Calculated properties

Task: estimate the r²SCAN+D3(BJ) result for a freestanding sheet of monoclinic S4SnZr in C2/c (2 layers).
Answer: me* 0.50 m_e